According to r2SCAN+rVV10, a vacuum-separated Hf$_{0.5}$Zr$_{0.5}$O$_{2}$ (111) slab containing 6 cation layers and constructed from the monoclinic structure (space group P21/c) (Hf and Zr in alternate planes, bare, doped with 1 Si for Hf per 49 Å² cell, dopants in the outermost cation layer) (remark: this method missed its lab check; includes a lasting rearrangement of the host) has an E$_{seg}$ (vs. middle of the slab, negative = favorable) of -1.905 eV per Si.
According to r2SCAN+rVV10, a freestanding ZrO$_{2}$ membrane with (101) faces and 6 cation layers, derived from the tetragonal P42/nmc polymorph (indexed on a 3.6 × 3.6 × 5.2 Å cell, with 2 H2O taken up on each face, doped with 1 Si for Zr per 45 Å² cell, dopants in the second cation layer) (remark: this method missed its lab check) has an E$_{seg}$ (vs. middle of the slab, negative = favorable) of -0.453 eV per Si.